First-principles data

[r²SCAN] cubic C6Mn21Ru2 (space group #225): first-neighbor distance r(Mn–C) = 2.14 angstrom, minimum Mn–Mn interatomic distance = 2.51 angstrom, first-neighbor distance r(Mn–Ru) = 2.51 angstrom